Compound  Symmetry  System  Theory  Remark  Result
amorphous mixed oxide of indium, gallium and zinc in the atomic proportions 2:3:1  -  O atom (bonded to 1 In and 2 Ga; 3.51 Å from the defect) at interstitial H (charge +1; as a hydroxyl; nearest metals Ga at 2.3 Å, Ga at 2.5 Å, Ga at 2.5 Å, Ga at 2.9 Å and Zn at 3.0 Å)  r2SCAN  not checked against measurements; a learned potential made the glass; includes a lasting rearrangement of the glass; without the cell's charged background, about 0.2 eV higher per unit of positive charge; with the core hole its sign may differ  initial-state O 1s core-level binding energy shift relative to the O average in the defect-free film 0.56 eV; O 1s binding energy shift in the initial-state approximation, relative to the same atom without the defect 0.36 eV
AlN (aluminum nitride)  -  O_N-Ti_Al pair, charge +1, spin 1/2, about Cs symmetry, nucleus: Al with 4 N at 1.87 to 1.90 Å, 3.16 Å from the atom with the most spin, mean of 2 alike  DD-PBE0 on HSE06 geometries  -  ²⁷Al nuclear quadrupole coupling constant (NQCC) -2.19 MHz; Voronoi atomic spin population ρ 0.004 electrons
melt-quenched amorphous InGaZnO₄ (quench rate 270 K/ps)  -  In atom (bonded to 5 O; 3.24 Å from the defect) at an O vacancy with one H 2.1 Å away (charge -1; as H on metal; the missing O was bonded to 1 Ga and 3 Zn; the metals nearest to the vacant site are Ga at 1.7 Å, Zn at 1.8 Å, Zn at 2.0 Å, Zn at 2.6 Å and Zn at 2.7 Å)  HSE06 on r²SCAN geometries  such values missed their lab check, which had only other elements; a learned potential made the glass; it may ionize in a larger cell; metals trap two of the electrons, and in HSE06 such forms are almost never as stable as charge +1; includes a lasting rearrangement of the glass  indium-115 quadrupolar coupling C_Q -150 MHz
La-doped HfO₂/SiO₂/Si(001)  -  O atom (bonded to 2 Si at 1.64 Å with an angle of 142°; 2.1 Å from the defect's centre; at the Si/SiO2 interface at the channel's lower face) at a Si dangling bond (backed by two Si and one O) with added Cl (charge 0; 0.4 Å into the amorphous SiO2 from the Si/SiO2 interface at the channel's lower face) in a stack  HSE06  one small model of the interface  ground-state intrinsic atomic orbital charge q_IAO of O -0.89 e
polar o-phase (Pca21) HfO₂ (100) film with 6 layers of metal ions and vacuum on both sides  -  polar axis c, 1×2 cell, bare, doped with 1 Nb for Hf and 1 N for O per 51 Å² cell, dopants in the middle layers  r²SCAN+rVV10  not checked against measurements; the doped film is only metastable  shortest niobium–nitrogen distance 1.92 Å; average bond vector change in regions remote from the dopants 0.02 Å
amorphous In-Zn oxide (In:Zn = 2:1)  -  O atom (bonded to 2 In and 2 Zn; 4.00 Å from the defect) at an O vacancy (charge 0; the missing O was bonded to 1 In and 2 Zn; nearest metals Zn at 1.7 Å, In at 1.8 Å, Zn at 2.4 Å, In at 3.5 Å and In at 3.5 Å)  r2SCAN  not checked against measurements; a learned potential made the glass; includes a lasting rearrangement of the glass; with the core hole its sign may differ  initial-state O 1s core-level binding energy shift relative to the O average in the defect-free film 0.15 eV; O 1s binding energy shift in the initial-state approximation, relative to the same atom without the defect 0.13 eV
silicon-rich hydrogenated amorphous silicon nitride (SiN:H) with 13% H (modelled as Si52N56H16)  -  reaction Si-H + HBr → Si-Br + H2 of one molecule with one Si-H bond, at one 1.48 Å bond picked as typical, with the attacked Si bonded to 1 H and 3 N, and the leaving H to 1 Si  PBE0-D3(BJ) on r²SCAN+rVV10 geometries  the glass is a bond-switching model  calculated E_g(Γ) before the molecule arrives 4.09 eV
the reaction Al(CH3)Cl2* → Al(CH3)Cl* + Cl* on Al/Co-terminated CoAl(110) precovered with 13.2 Al per nm²  -  0.91 nm² cell  rev-vdW-DF2  this method missed its lab check on clean surfaces' barriers; the saddle has no imaginary mode on a rigid slab; the clean surface was searched harder than the layer; a reactant or product has no intact minimum; the clean surface's value is doubtful; further bonds break past the saddle  ΔE_TS relative to the clean surface (gas-phase reference for both) -0.05 eV
one He guest atom on free-standing monolayer h-BN with a double vacancy (two neighbouring atoms removed)  -  physisorbed configuration  r²SCAN+rVV10  -  guest–midplane distance 2.99 Å; lateral dist. to defect center 0.22 Å; net Bader charge of helium 0.00 e; shortest guest–sheet He–N distance 3.38 Å; shortest guest–sheet He–B distance 3.58 Å; maximal single-atom displacement in the host sheet 0.02 Å
free-standing (010)-oriented film of polar orthorhombic HfO₂ (Pmn21, 6 cation layers thick)  -  top and bottom surfaces each with 1 H₂O added per 26 Å², Miller indices of the 3.4 × 5.1 × 3.8 Å cell  PBEsol on r²SCAN+rVV10 geometries  the same calculation in r2SCAN+rVV10 missed its lab check  surface energy γ (mean of both faces, relative to the crystal and free H2O at 0 K) 0.4 J/m²; E_ads per H₂O on the clean slab (negative if exothermic) -1.040 eV
Al in place of Cu at a Σ5 symmetric tilt grain boundary in FCC Cu (boundary plane (210), tilt axis [001])  -  Al at one atom per 0.14 nm² of GB, loading along the GB normal at 0 K, no Poisson relaxation, 30-site bicrystal cell, narrowest dimension 3.6 Å, GB separation 12 Å, strain from clean bicrystal length L_0, σ > 0 in tension  PBEsol  -  σ_n at ε = 18% 19.2 GPa; σ_n at ε = 21% 19.8 GPa; σ_n at ε = 24% 20.1 GPa; σ_n at ε = 24.75% 20.1 GPa
beta-gallium(III) oxide  C2/m, monoclinic  W_Ga, charge +1, spin 1, on the Ga site with 6 O at a mean 2.00 Å, about C1 symmetry, nucleus: O with 2 Ga at 1.84 to 1.95 Å and 1 W at 2.04 Å, 2.04 Å from the atom with the most spin  r²SCAN on HSE06 geometries  in a test radical the isotropic part was over 25% off the all-electron value  isotropic ¹⁷O HFCC -7.96 MHz; anisotropic ¹⁷O hyperfine coupling constant b (A∥ = a + 2b) -3.72 MHz